Computed values

With RPBE-D3//r²SCAN+rVV10, we obtain for B<sub>2</sub>H<sub>6</sub> on monoclinic HfO<sub>2</sub>(001) after fluorination to 7.6 bridging F per square nanometre (molecular adsorption, coverage 0.95 nm⁻²) (remark: not checked against measurements; one of several forms of this termination; the surface is metastable, as it has a lower form; at best metastable, as a reacted form is lower in r2SCAN+rVV10) an energy of adsorption, negative when adsorption is favorable of -0.43 eV.
With PBE0-D3(BJ)/SMD//B3LYP-D4, we obtain for the aqueous cleavage of the Ge-S bond of Ge(OH)3-SGeH3 (a cluster model of sulfur-passivated germanium) by acid hydrolysis with H3O⁺ (3 added explicit waters, c(etchant) = 1 mol/L, associative path instead of the lowest path located) (remark: this method missed its lab check; probably too high, as the hydronium must stay beside the bond) an overall free-energy barrier ΔG‡ (25 °C, largest climb from the reactants or any earlier minimum) of 100.0 kJ/mol.
Calculations on the reaction H2* → 2 H* on Mo(110) precovered with 8.0 H per nm² (1.12 nm² cell) with RPBE//rev-vdW-DF2 (remark: it may split as it lands) yield a transition-state energy relative to the adsorbed reactant of 0.07 eV.
With ωB97M-V/SMD//B3LYP-D4, we obtain for HF-induced scission of the Si–O linkage of Si(OH)<sub>2</sub>F-OH in the aqueous phase (plus 3 explicit H2O, etchant conc. 1 M, proceeding associatively) (remark: this method missed its lab check; the change with temperature is unreliable) an overall free-energy barrier ΔG‡ (80 °C, largest climb from the reactants or any earlier minimum) of 50.0 kJ/mol and a log10 of the pseudo-first-order Eyring rate constant per bond in s⁻¹ at 80 °C and 1 mol/L etchant of 5.5.
With GGA-PBEsol, we obtain for the band of the umbrella of CH3 bonded to C (3 modes per cell) at the reacting site after the step AsH2C(CH3)3(g) → AsHC(CH3)3* + H* (at two bonded surface atoms (bare Al and bare As)) on clean AlAs(110) (slab model with a cell area of 1.4 nm²) (remark: not checked against measurements; the product may have lower forms; rough, from few k-points) an IR intensity per cell summed over both in-plane directions of 21 km/mol.
With RPBE//rev-vdW-DF2, we obtain for the elementary step NH<sub>2</sub>* + * → NH* + H* on Ni(111) (remark: not checked against measurements) a ΔE<sub>r</sub> (each adsorbed species calculated separately) of -0.23 eV.
Calculations on an isolated pair of neutral Fe and Hf atoms (lowest electronic state found, relative to the separate atoms) with scalar-relativistic MP2 (remark: not checked against measurements; lacks spin-orbit coupling, which matters here) yield an energy relative to the separated atoms at R = 1 Å of 114.1 eV.
Calculations on ZrO<sub>2</sub> with the monoclinic P21/c structure, Sr acceptors on 3.12% of the cation sublattice, O-site vacancies (1.56%) providing charge compensation (polar-phase (111) in-plane lattice, ε<sub>∥</sub> = +3%, this phase in its lowest-energy epitaxial orientation, single quasirandom Zr<sub>31</sub>SrO<sub>63</sub> supercell) with LDA (remark: not checked against measurements) yield an energy relative to the polar orthorhombic Pca2_1 film of -39.2 meV per formula unit.
With LAK on r²SCAN geometries, we obtain for an O atom (bonded to 2 Ga and 1 Zn; to 3 Ga and 1 Zn without the defect; 2.02 Å from the defect) at interstitial H (charge -1; as a hydroxyl; nearest metals Ga at 2.4 Å, Ga at 2.6 Å, Ga at 2.6 Å, Ga at 2.8 Å and Zn at 2.8 Å) in amorphous Ga-Zn oxide (Ga:Zn = 5:1) (remark: such values missed their lab check; a learned potential made the glass; it may ionize in a larger cell; metals trap two of the electrons, and in HSE06 such forms are almost never as stable as charge +1; includes a lasting rearrangement of the glass) a ¹⁷O C_Q of 3.41 MHz.
Calculations on the reaction Mo(MeCp)(CO)2(NO) → Mo(MeCp)(CO)2* + NO* (Mo(MeCp)(CO)2(NO) = dicarbonyl(methylcyclopentadienyl)(nitrosyl)molybdenum) on bare C54 TiSi<sub>2</sub>(001) surface (1.57 nm² periodic slab model) with r²SCAN+rVV10 (remark: this method missed its lab check on barriers; from a constrained structure, not a true saddle; the adsorbed molecule has a nearly broken bond; the slab has a lower form) yield a reaction barrier from the adsorbed state of 0.31 eV.
Calculations on a C atom (in C8H26N4Sn; bonded to 3 H and N; one of 8 alike) of reacted Sn(NMe2)4 (turned into C8H26N4Sn (with H2 from the slab, on O)) on (0001) face of low quartz (α-SiO<sub>2</sub>), terminated by geminal silanols at 9.7 per nm² (at a coverage of 0.70/nm²) with PBEsol ΔSCF on r²SCAN+rVV10 geometries (remark: not checked against measurements; other products may be lower) yield a C 1s core-electron binding energy shift (ΔCEBE) relative to C attached to 3 H and one N in gaseous Sn(N(CH3)2)4 of 0.57 eV.
Calculations on Sn replacing Al (SnAl) in AlN (total magnetization (μB): 0 for q = +1, 1 for q = 0) with DD-r²SCAN (remark: one charge is never the lowest (negative U)) yield a (1+/0) thermodynamic transition level above the valence band edge of 5.24 eV and a (1+/0) thermodynamic transition level below the conduction band edge of 1.41 eV.